Ga:ZrO$_2$ in the antipolar Pbca phase, 6.25 cation% Ga, with compensating V_O on 1.56% of O sites, clamped to the polar phase's (001) plane at +2% biaxial strain, in its own lowest orientation, one quasi-random Zr30Ga2O63 cell by HSE06 on r2SCAN+rVV10 geometries (remark: not checked against measurements) -> energy relative to the polar orthorhombic Pca2_1 film 14.5 meV per formula unit
Mg-doped polar orthorhombic Hf$_{0.5}$Zr$_{0.5}$O$_2$ (Pca2₁) with Mg on 6.25% of cation sites and charge-compensating vacancies on 3.12% of O sites, clamped to the polar phase's (001) plane at 0% biaxial strain, in its own lowest orientation, one quasi-random Hf15Zr15Mg2O62 cell by HSE06 on r2SCAN+rVV10 geometries (remark: not checked against measurements) -> energy relative to the polar orthorhombic Pca2_1 film 0.0 meV per formula unit